Relaxed structures from a DFT study of Ga on Hf's site near the interface of amorphous HfO2 on amorphous In3GaZn2O8

They can include metastable forms and reference structures, such as a clean host or a free molecule. Learned potentials proposed many of the starting structures, and made any amorphous part.

A periodic cell (Ga11Hf39In30O160Zn20, charge +1), relaxed in r2SCAN:
260
Lattice="11 0 0 0 11 0 0 0 26.6804" pbc="T T T"
In 1.671 9.273 0.234
O 4.308 5.71 0.326
O 5.069 10.989 0.495
Ga 0.827 4.089 0.734
O 3.442 8.272 0.684
In 9.61 1.825 0.942
O 10.488 5.401 0.871
Zn 5.084 1.868 1.081
O 0.373 7.8 1.086
O 6.981 5.301 1.437
Zn 6.885 7.393 1.441
O 8.832 7.355 1.537
O 7.389 9.683 1.494
In 9.59 9.394 1.776
O 0.563 2.614 1.899
O 0.673 10.225 1.882
In 1.854 0.964 2.017
O 1.915 5.056 1.977
In 4.822 9.512 1.968
In 3.635 6.496 2.105
In 8.874 5.272 2.321
Zn 7.212 0.395 2.405
O 3.567 2.158 2.406
Ga 0.706 6.469 2.374
O 9.222 0.409 2.474
O 6.425 2.266 2.51
Zn 5.93 4.113 2.496
O 9.134 3.205 2.745
O 5.351 7.612 2.748
O 3.098 10.417 2.931
Zn 3.015 3.797 3.29
O 2.089 7.359 3.252
O 4.584 5.021 3.468
O 10.484 5.938 3.639
O 5.74 10.692 3.57
In 1.504 9.254 3.703
Zn 4.215 0.864 3.843
O 10.239 9.085 3.873
Zn 7.761 2.465 3.977
In 10.981 3.385 3.981
O 0.682 1.264 4.249
O 7.869 5.612 4.229
In 9.929 0.12 4.519
In 5.745 6.578 4.667
In 9.22 7.372 4.676
O 1.842 3.947 4.78
O 7.261 8.096 4.845
O 7.98 0.684 4.923
In 6.613 9.928 5.35
O 3.472 1.346 5.497
O 9.767 3.64 5.63
O 7.03 3.097 5.679
O 3.808 6.91 5.659
O 1.827 9.302 5.755
Ga 8.065 4.657 5.86
In 1.516 1.148 6.239
In 2.595 5.253 6.226
O 4.721 9.705 6.345
O 6.303 5.519 6.372
O 10.637 0.039 6.518
Ga 3.33 8.463 6.524
O 9.879 7.936 6.555
Ga 4.237 0.413 6.91
Zn 5.485 3.586 6.884
In 7.613 1.426 6.952
Zn 0.303 9.167 6.984
O 7.458 10.352 7.216
O 5.554 1.563 7.423
O 8.813 5.311 7.444
O 3.813 4.232 7.512
O 0.996 5.519 7.474
In 10.559 3.965 7.67
O 2.715 0.293 7.909
O 0.836 2.246 7.931
Ga 9.135 7.048 7.947
O 9.057 2.314 8.088
Zn 6.352 6.06 8.189
O 2.823 8.081 8.258
In 10.291 0.567 8.575
O 6.327 4.072 8.805
O 7.528 7.554 8.759
O 0.481 9.754 8.861
Zn 1.463 6.706 8.978
In 7.021 9.677 9.115
O 10.405 7.01 9.29
Zn 5.405 1.287 9.435
Zn 2.125 1.919 9.363
In 2.628 9.778 9.528
In 4.308 4.444 9.569
O 4.965 10.354 9.622
O 7.274 1.176 9.733
In 8.001 3.335 9.768
O 10.03 4.225 9.802
O 5.273 6.418 9.843
O 9.045 10.019 9.754
O 3.979 2.423 9.9
O 2.647 5.632 10.247
Ga 10.505 8.784 10.261
O 10.414 1.19 10.53
O 1.339 8.011 10.702
O 2.307 0.433 10.753
Ga 9.794 5.891 10.783
In 7.011 7.061 11.018
In 3.761 7.18 11.119
O 1.651 2.936 11.209
O 7.997 5.245 11.181
O 6.673 9.101 11.208
In 8.515 0.544 11.289
O 9.165 7.643 11.346
In 10.598 3.02 11.593
O 3.538 9.136 11.622
Ga 5.152 10.108 11.602
Zn 0.749 0.375 11.848
O 8.486 2.677 11.784
In 3.562 1.887 11.948
O 4.07 4.05 12.103
In 2.041 4.765 12.117
O 10.804 9.678 12.079
O 10.877 5.228 12.177
O 5.441 0.871 12.275
O 5.401 6.75 12.563
In 1.359 8.35 12.782
Zn 8.05 4.199 12.914
In 9.141 8.777 13.116
O 8.131 10.724 13.14
O 10.806 1.494 13.165
O 2.597 6.584 13.197
Ga 5.002 5.079 13.268
O 2.622 0.969 13.607
O 5.216 9.818 13.676
O 6.421 4.112 13.86
O 10.728 7.5 13.873
O 1.232 3.915 13.971
Zn 5.868 8.018 14.032
O 7.728 7.702 14.102
Hf 6.365 0.385 14.28
O 9.212 4.579 14.415
Hf 10.981 5.582 14.361
Zn 3.399 10.331 14.358
Zn 9.717 0.707 14.689
Hf 1.162 2.011 14.688
O 2.229 8.76 14.7
O 4.311 5.269 15.001
O 5.236 1.938 15.128
Hf 3.158 6.965 15.318
O 0.449 10.938 15.393
O 8.041 0.45 15.53
Zn 8.285 6.716 15.595
O 10.423 2.408 15.678
O 4.899 7.94 15.727
Hf 5.819 3.908 15.815
O 1.497 5.929 15.824
O 2.467 2.353 16.225
O 10.005 5.96 16.24
O 5.748 10.67 16.154
O 3.103 10.668 16.332
Hf 9.276 3.861 16.431
O 6.936 5.47 16.427
O 7.494 2.847 16.455
Hf 1.327 9.723 16.651
Hf 4.311 1.185 16.801
O 7.673 7.946 17.086
O 2.501 7.818 17.321
Hf 5.864 8.922 17.262
O 4.567 3.505 17.4
O 10.797 8.284 17.399
Hf 7.837 0.971 17.461
O 0.201 4.151 17.569
Hf 0.605 6.384 17.625
O 9.535 10.704 17.722
Hf 2.103 3.343 17.9
O 5.922 1.328 18.189
O 8.712 4.694 18.22
O 9.321 2.124 18.276
Hf 7.114 5.98 18.394
O 5.309 7.329 18.446
Hf 9.046 8.84 18.382
O 1.394 10.62 18.498
O 7.225 10.015 18.573
O 3.388 1.839 18.659
O 2.201 5.254 18.711
O 4.59 9.843 18.723
O 0.929 2.168 19.058
Hf 10.592 0.57 19.248
Hf 3.493 8.065 19.187
Hf 5.229 2.912 19.384
Hf 10.158 3.683 19.423
O 6.165 4.657 19.428
O 10.705 5.893 19.531
O 8.351 7.192 19.538
O 1.459 7.795 19.835
O 10.014 9.53 20.04
Ga 5.946 10.755 19.961
Hf 2.708 0.515 20.065
O 7.463 0.93 20.355
O 7.065 2.338 20.389
Hf 1.549 5.819 20.635
O 3.678 6.618 20.6
O 4.691 1.06 20.658
O 8.8 4.471 20.728
O 9.994 1.926 20.75
O 3.133 9.583 20.765
O 0.841 0.107 20.99
O 0.607 4.005 21.016
O 4.373 3.679 21.107
Hf 9.316 6.344 21.157
Hf 0.66 9.075 21.292
O 2.435 1.89 21.607
O 6.093 9.686 21.585
O 0.1 6.976 21.942
Hf 7.583 3.556 22.043
Hf 0.497 2.144 22.051
O 8.061 7.613 22.138
Hf 4.412 5.501 22.161
O 6.427 5.195 22.387
O 2.312 5.684 22.513
Hf 4.204 2.165 22.631
Hf 4.071 9.18 22.618
Hf 7.889 9.535 22.61
O 10.066 9.42 22.727
O 2.031 8.606 22.829
O 4.125 0.091 23.125
O 6.242 2.343 23.14
O 8.81 5.309 23.062
O 4.925 7.358 23.182
O 8.872 2.659 23.32
O 4.069 4.064 23.585
O 0.612 0.659 23.687
O 0.445 3.241 23.788
Hf 7.219 6.588 23.801
Hf 1.371 6.908 23.815
O 8.513 10.974 24.105
O 7.207 8.688 24.246
O 3.219 1.894 24.559
Hf 9.745 4.212 24.562
Hf 10.401 10.262 24.591
Hf 7.495 1.739 24.691
O 3.834 9.194 24.798
O 6.09 0.234 24.907
O 10.932 5.926 24.875
O 5.74 5.786 25.014
O 2.825 6.312 25.015
O 0.531 8.534 25.189
Hf 4.092 0.148 25.255
Hf 1.154 1.875 25.263
O 8.052 3.536 25.521
O 8.392 6.291 25.451
Hf 3.855 4.28 25.564
Hf 4.48 7.37 25.628
O 10.792 0.556 26.138
Hf 7.221 9.939 26.115
O 10.599 3.11 26.184
O 9.219 9.18 26.162
O 5.305 3.106 26.3
O 2.151 3.514 26.266
Zn 6.738 4.68 26.323
Hf 10.005 7.144 26.312
O 2.36 0.316 26.486
O 7.932 0.956 26.6
O 6.046 8.28 26.562

A periodic cell (Ga11Hf39In30O160Zn20, net moment 1 μB), relaxed in r2SCAN:
260
Lattice="11 0 0 0 11 0 0 0 26.6804" pbc="T T T"
In 1.691 9.245 0.244
O 4.338 5.691 0.346
O 5.061 10.998 0.505
Ga 0.85 4.069 0.732
O 3.442 8.243 0.706
In 9.636 1.812 0.932
O 10.507 5.377 0.886
Zn 5.077 1.867 1.075
O 0.377 7.789 1.12
O 6.999 5.286 1.436
Zn 6.902 7.375 1.434
O 7.416 9.653 1.471
O 8.847 7.328 1.578
In 9.6 9.38 1.772
O 0.572 2.596 1.897
In 4.855 9.486 1.936
O 0.687 10.219 1.884
In 1.88 0.95 1.98
O 1.927 5.037 1.986
In 3.644 6.49 2.109
Zn 7.215 0.406 2.283
In 8.883 5.252 2.331
O 3.57 2.154 2.408
Ga 0.716 6.448 2.387
O 9.228 0.401 2.47
O 6.421 2.267 2.506
Zn 5.917 4.113 2.471
O 9.142 3.189 2.758
O 5.367 7.596 2.762
O 3.119 10.399 2.917
Zn 3.021 3.785 3.302
O 2.097 7.333 3.282
O 4.588 5.01 3.48
O 5.773 10.693 3.53
O 10.499 5.91 3.657
In 1.521 9.243 3.688
Zn 4.235 0.842 3.821
O 10.252 9.082 3.875
Zn 7.746 2.436 3.964
In 10.983 3.384 3.981
O 7.879 5.617 4.236
O 0.68 1.275 4.254
In 9.936 0.12 4.504
In 5.755 6.577 4.667
In 9.228 7.37 4.663
O 1.846 3.935 4.795
O 7.994 0.687 4.937
O 7.271 8.092 4.875
In 6.625 9.941 5.319
O 3.483 1.344 5.471
O 9.778 3.654 5.641
O 7.034 3.099 5.673
O 3.818 6.914 5.672
O 1.832 9.306 5.746
Ga 8.073 4.653 5.856
In 1.523 1.167 6.223
In 2.593 5.266 6.219
O 4.728 9.715 6.326
O 6.301 5.515 6.374
O 10.641 0.049 6.513
O 9.887 7.938 6.547
Ga 3.336 8.475 6.516
Ga 4.243 0.422 6.89
Zn 5.484 3.599 6.875
In 7.614 1.433 6.951
Zn 0.304 9.18 6.97
O 7.441 10.36 7.208
O 5.55 1.579 7.417
O 8.806 5.321 7.447
O 3.808 4.239 7.508
O 0.999 5.535 7.477
In 10.559 3.982 7.668
O 2.72 0.311 7.892
O 0.836 2.262 7.921
Ga 9.129 7.062 7.937
O 9.055 2.328 8.089
Zn 6.354 6.07 8.187
O 2.824 8.101 8.254
In 10.299 0.585 8.565
O 6.319 4.089 8.808
O 7.522 7.566 8.754
O 0.48 9.769 8.852
Zn 1.459 6.73 8.974
In 7.012 9.688 9.104
Zn 2.123 1.94 9.349
O 10.394 7.029 9.287
Zn 5.395 1.306 9.423
In 2.627 9.8 9.515
In 4.299 4.468 9.561
O 4.955 10.375 9.612
O 7.263 1.198 9.726
O 9.04 10.037 9.74
In 7.996 3.354 9.762
O 10.022 4.245 9.801
O 5.267 6.437 9.849
O 3.973 2.447 9.894
O 2.641 5.656 10.242
Ga 10.497 8.806 10.251
O 10.411 1.212 10.522
O 2.297 0.457 10.735
O 1.322 8.028 10.697
Ga 9.783 5.913 10.779
In 6.998 7.079 11.024
In 3.755 7.197 11.132
O 1.641 2.963 11.195
O 7.989 5.266 11.185
O 6.659 9.12 11.189
In 8.514 0.564 11.271
O 9.15 7.666 11.343
In 10.589 3.043 11.592
O 3.526 9.16 11.608
Ga 5.142 10.126 11.591
Zn 0.748 0.398 11.848
O 8.475 2.697 11.778
In 3.546 1.916 11.937
O 4.061 4.079 12.1
In 2.029 4.788 12.112
O 10.791 9.704 12.07
O 10.87 5.256 12.169
O 5.417 0.892 12.264
O 5.397 6.787 12.579
In 1.336 8.362 12.773
Zn 8.037 4.212 12.92
In 9.12 8.809 13.108
O 8.098 10.739 13.107
O 10.789 1.517 13.158
O 2.585 6.605 13.18
Ga 4.991 5.109 13.268
O 2.582 0.99 13.574
O 5.2 9.837 13.67
O 6.405 4.142 13.861
O 10.702 7.527 13.865
O 1.213 3.932 13.96
O 7.712 7.759 14.126
Zn 5.845 8.043 14.089
Hf 6.342 0.415 14.259
Zn 3.379 10.357 14.318
O 9.22 4.582 14.403
Hf 10.964 5.611 14.36
Zn 9.709 0.736 14.673
Hf 1.143 2.036 14.691
O 2.216 8.774 14.679
O 4.301 5.308 14.997
O 5.219 1.972 15.113
Hf 3.135 6.988 15.329
O 0.414 10.941 15.386
O 8.025 0.498 15.476
Zn 8.28 6.813 15.636
O 10.41 2.426 15.686
Hf 5.803 3.945 15.825
O 1.466 5.946 15.812
O 4.857 7.991 15.77
O 2.451 2.379 16.213
O 9.975 5.997 16.236
O 5.76 10.71 16.156
O 3.077 10.722 16.257
O 7.498 2.898 16.399
Hf 9.272 3.906 16.428
O 6.926 5.522 16.405
Hf 1.335 9.734 16.623
Hf 4.295 1.222 16.791
O 7.611 8.009 17.142
O 2.447 7.798 17.291
Hf 5.763 9.018 17.347
Hf 7.791 1.021 17.399
O 4.515 3.545 17.383
O 10.757 8.307 17.396
O 0.182 4.187 17.556
Hf 0.599 6.412 17.649
O 9.446 10.722 17.74
Hf 2.087 3.356 17.898
O 5.933 1.438 18.11
O 8.675 4.72 18.228
O 9.249 2.134 18.297
Hf 7.115 6.059 18.362
Hf 9.036 8.866 18.409
O 5.293 7.332 18.476
O 1.39 10.629 18.456
O 4.304 9.806 18.582
O 3.379 1.832 18.664
O 2.204 5.266 18.696
O 7.106 10.104 18.693
O 0.87 2.175 18.972
Hf 10.592 0.562 19.241
Hf 3.45 8.016 19.181
Hf 5.198 2.907 19.395
Hf 10.149 3.674 19.423
O 6.11 4.701 19.359
O 10.701 5.858 19.538
O 8.36 7.203 19.54
O 1.427 7.738 19.779
Hf 2.786 0.394 20.004
O 10.094 9.485 20.008
Ga 6.21 10.684 20.35
O 6.972 2.671 20.377
O 4.83 0.974 20.621
O 3.64 6.58 20.641
O 10.03 1.899 20.74
Hf 1.546 5.778 20.652
O 8.844 4.458 20.772
O 3.036 9.493 20.783
O 0.881 0.088 20.936
O 0.67 3.94 20.975
O 4.329 3.659 21.116
Hf 9.313 6.351 21.174
O 7.738 0.065 21.302
Hf 0.72 9.047 21.277
O 2.51 1.793 21.547
O 5.812 9.312 21.585
O 0.112 6.941 21.931
Hf 0.566 2.079 22.01
Hf 7.572 3.593 22.09
Hf 4.394 5.478 22.19
O 8.099 7.622 22.151
O 6.415 5.246 22.36
O 2.285 5.623 22.545
Hf 4.226 2.138 22.644
Hf 4.076 9.127 22.633
Hf 8.009 9.614 22.58
O 10.125 9.417 22.742
O 1.997 8.554 22.859
O 4.158 0.065 23.123
O 8.796 5.296 23.099
O 6.245 2.368 23.179
O 8.887 2.62 23.332
O 4.82 7.283 23.308
O 4.074 4.034 23.607
O 0.659 0.619 23.681
O 0.478 3.193 23.752
Hf 7.222 6.641 23.811
Hf 1.375 6.865 23.835
O 8.556 10.913 24.229
O 7.156 8.682 24.269
O 3.229 1.864 24.547
Hf 9.777 4.152 24.531
Hf 10.456 10.225 24.612
Hf 7.526 1.715 24.7
O 3.827 9.185 24.838
O 6.112 0.229 24.916
O 10.917 5.891 24.877
O 5.764 5.756 25.03
O 2.804 6.275 25.075
Hf 1.183 1.855 25.249
O 0.551 8.489 25.222
Hf 4.115 0.127 25.254
O 8.096 3.513 25.537
O 8.37 6.345 25.482
Hf 3.881 4.271 25.586
Hf 4.491 7.343 25.607
O 10.82 0.545 26.14
Hf 7.254 9.887 26.065
O 10.638 3.097 26.17
O 9.261 9.146 26.189
O 5.331 3.096 26.306
O 2.184 3.477 26.282
Zn 6.786 4.676 26.312
Hf 10.016 7.109 26.327
O 2.373 0.301 26.487
O 7.931 0.953 26.637
O 6.016 8.281 26.603

A periodic cell (Ga11Hf39In30O160Zn20, charge -1), relaxed in r2SCAN:
260
Lattice="11 0 0 0 11 0 0 0 26.6804" pbc="T T T"
In 1.747 9.233 0.263
O 4.372 5.686 0.362
O 5.072 0.019 0.559
Ga 0.86 4.071 0.746
O 3.477 8.227 0.766
In 9.647 1.833 0.942
O 10.532 5.383 0.933
Zn 5.071 1.889 1.11
O 0.417 7.778 1.15
O 7.02 5.28 1.44
Zn 6.92 7.368 1.427
O 7.432 9.64 1.486
O 8.866 7.328 1.603
In 9.624 9.383 1.791
O 0.589 2.603 1.917
O 0.709 10.206 1.898
In 1.891 0.946 1.983
O 1.953 5.033 2.002
In 4.879 9.484 1.963
In 3.664 6.484 2.127
Zn 7.227 0.427 2.232
In 8.897 5.253 2.349
O 3.574 2.155 2.434
Ga 0.739 6.437 2.418
O 9.244 0.404 2.477
O 6.435 2.281 2.519
Zn 5.938 4.127 2.493
O 9.152 3.19 2.767
O 5.4 7.588 2.773
O 3.137 10.396 2.936
Zn 3.032 3.784 3.32
O 2.118 7.314 3.324
O 4.602 5.009 3.501
O 5.801 10.708 3.529
O 10.514 5.906 3.684
In 1.539 9.234 3.691
Zn 4.25 0.838 3.833
O 10.267 9.082 3.886
Zn 7.76 2.426 3.971
In 10.997 3.381 3.987
O 7.886 5.62 4.241
O 0.697 1.276 4.256
In 9.951 0.124 4.506
In 5.772 6.584 4.679
In 9.241 7.372 4.667
O 1.855 3.935 4.81
O 8.015 0.694 4.949
O 7.288 8.096 4.891
In 6.645 9.951 5.313
O 3.503 1.354 5.479
O 9.785 3.651 5.64
O 7.041 3.1 5.675
O 3.84 6.922 5.678
O 1.846 9.312 5.747
Ga 8.081 4.651 5.858
In 1.541 1.169 6.22
In 2.606 5.279 6.22
O 4.743 9.723 6.316
O 6.312 5.515 6.379
O 10.657 0.05 6.509
O 9.898 7.948 6.547
Ga 3.352 8.484 6.514
Ga 4.258 0.423 6.898
Zn 5.49 3.6 6.875
In 7.621 1.436 6.959
Zn 0.319 9.183 6.969
O 7.451 10.363 7.202
O 5.561 1.585 7.417
O 8.82 5.328 7.438
O 3.816 4.247 7.505
O 1.002 5.549 7.462
In 10.571 3.989 7.664
O 2.727 0.309 7.885
O 0.849 2.27 7.906
Ga 9.128 7.071 7.929
O 9.07 2.335 8.077
Zn 6.357 6.069 8.193
O 2.833 8.106 8.244
In 10.308 0.59 8.554
O 7.522 7.568 8.74
O 6.327 4.089 8.804
O 0.489 9.776 8.844
Zn 1.463 6.741 8.962
In 7.016 9.683 9.092
Zn 2.123 1.948 9.343
O 10.395 7.037 9.275
Zn 5.412 1.315 9.429
In 2.638 9.8 9.513
In 4.307 4.471 9.563
O 4.971 10.386 9.585
O 7.282 1.207 9.709
O 9.044 10.04 9.714
In 8.009 3.355 9.754
O 10.027 4.245 9.788
O 3.981 2.449 9.879
O 5.269 6.439 9.851
O 2.641 5.66 10.211
Ga 10.495 8.812 10.236
O 10.42 1.22 10.507
O 2.301 0.462 10.721
O 1.33 8.04 10.674
Ga 9.773 5.915 10.756
In 6.989 7.081 11.036
In 3.744 7.196 11.135
O 1.639 2.968 11.152
O 7.983 5.265 11.161
O 6.662 9.122 11.169
In 8.53 0.564 11.259
O 9.138 7.665 11.328
In 10.596 3.04 11.608
O 3.545 9.171 11.566
Ga 5.154 10.131 11.579
Zn 0.755 0.389 11.831
O 8.484 2.697 11.767
In 3.549 1.929 11.922
O 10.775 9.703 12.037
O 4.063 4.096 12.071
In 2.022 4.787 12.077
O 10.862 5.261 12.135
O 5.421 0.902 12.233
O 5.391 6.817 12.58
In 1.321 8.364 12.748
Zn 8.028 4.215 12.899
O 10.785 1.483 13.14
O 2.572 6.594 13.12
In 9.109 8.806 13.097
O 8.076 10.722 13.067
Ga 4.966 5.139 13.26
O 2.589 1.005 13.544
O 5.211 9.859 13.672
O 6.391 4.163 13.818
O 10.697 7.522 13.839
O 1.178 3.885 13.881
O 7.701 7.754 14.118
Zn 5.834 8.056 14.122
Hf 6.343 0.444 14.24
Hf 10.95 5.59 14.315
Zn 3.381 10.388 14.31
O 9.225 4.541 14.374
O 2.26 8.8 14.575
Zn 9.756 0.686 14.686
Hf 1.142 2.014 14.679
O 4.307 5.351 14.989
O 5.21 1.996 15.086
Hf 3.083 7.028 15.319
O 8.045 0.499 15.417
O 0.451 10.906 15.365
O 10.414 2.408 15.675
O 1.461 5.838 15.73
Zn 8.278 6.881 15.676
Hf 5.815 3.99 15.792
O 4.823 8.034 15.794
O 2.459 2.399 16.178
O 9.97 6.014 16.184
O 5.8 10.791 16.174
O 3.089 10.757 16.251
O 7.481 2.899 16.376
Hf 9.264 3.905 16.41
O 6.929 5.56 16.402
Hf 1.376 9.731 16.685
Hf 4.302 1.272 16.795
O 2.252 7.804 17.077
O 7.599 8.101 17.14
Hf 7.798 1.006 17.336
O 4.569 3.546 17.332
Hf 5.7 9.07 17.356
O 0.136 4.171 17.524
O 10.708 8.314 17.455
Hf 0.605 6.432 17.558
O 9.469 10.743 17.693
Hf 2.041 3.379 17.856
O 5.928 1.442 18.19
O 8.681 4.737 18.198
O 9.241 2.152 18.258
Hf 7.1 6.094 18.376
Hf 9.016 8.9 18.432
O 5.384 7.414 18.534
O 1.339 10.699 18.465
O 2.154 5.24 18.636
O 4.266 9.848 18.554
O 3.377 1.939 18.656
O 7.155 10.276 18.673
O 0.875 2.22 19.032
Hf 10.554 0.616 19.216
Hf 5.222 3.036 19.383
Hf 10.109 3.725 19.402
O 6.107 4.774 19.361
O 10.728 5.927 19.5
O 8.375 7.225 19.538
Hf 3.845 8.161 19.704
O 1.655 7.8 19.899
Hf 2.672 0.568 20.03
Ga 6.349 0.361 20.112
O 10.062 9.551 20.052
O 6.902 2.293 20.407
Hf 1.581 5.816 20.611
O 3.664 6.27 20.573
O 4.661 0.991 20.67
O 9.905 1.954 20.71
O 8.768 4.487 20.75
O 2.816 9.755 20.938
O 0.753 0.218 20.956
O 0.568 4 21.007
O 4.479 3.632 21.192
Hf 9.339 6.355 21.162
O 5.042 8.62 21.172
Hf 0.768 9.112 21.256
O 7.276 10.685 21.503
O 2.429 1.911 21.619
Hf 7.482 3.45 21.933
O 0.129 6.989 21.909
Hf 0.456 2.15 22.007
O 8.066 7.606 22.125
Hf 4.424 5.479 22.253
O 6.459 5.19 22.405
O 2.286 5.64 22.547
Hf 4.209 2.112 22.653
Hf 3.93 9.15 22.723
Hf 8.196 9.528 22.677
O 10.234 9.417 22.809
O 1.977 8.559 22.923
O 8.907 5.39 23.105
O 4.256 0.058 23.179
O 6.225 2.338 23.232
O 8.847 2.643 23.259
O 4.743 7.293 23.427
O 4.043 4.022 23.631
O 0.665 0.644 23.713
O 0.446 3.213 23.78
Hf 7.291 6.572 23.824
Hf 1.372 6.832 23.842
O 7.264 8.643 24.283
O 8.634 10.92 24.281
Hf 9.748 4.179 24.518
O 3.228 1.844 24.579
Hf 7.54 1.7 24.686
Hf 10.534 10.24 24.683
O 10.946 5.879 24.927
O 6.158 0.191 24.965
O 5.796 5.742 25.037
O 3.773 9.213 24.956
O 2.793 6.258 25.119
Hf 4.153 0.145 25.311
Hf 1.193 1.883 25.258
O 0.584 8.482 25.27
O 8.101 3.483 25.53
O 8.418 6.276 25.52
Hf 3.888 4.271 25.602
Hf 4.5 7.329 25.618
Hf 7.303 9.872 26.085
O 10.856 0.571 26.191
O 10.64 3.126 26.189
O 9.305 9.139 26.229
O 5.334 3.086 26.323
O 2.2 3.479 26.307
Zn 6.793 4.645 26.324
Hf 10.057 7.098 26.364
O 2.392 0.31 26.533
O 6.045 8.279 26.586
O 7.944 0.953 26.671
